Simulation summary

HSE06 on r²SCAN geometries gives Zn-doped SiGe (F-43m, 6.25% of Ge sites substituted, 1.5×10²¹ cm⁻³) (chemically ordered alloy, periodic neutral impurities, r2SCAN lattice of the undoped host, spin-orbit coupling neglected) (remark: not checked against measurements) a doping-induced shift of the lowest sublevel of the split valence band edge of -0.879 eV, a spectral weight of the lowest sublevel of the split valence band edge of 12 %, a valence band edge shift due to doping (second split component from the bottom) of 0.415 eV and a second-lowest-sublevel spectral weight of the split valence band edge E<sub>v</sub> of 86 %.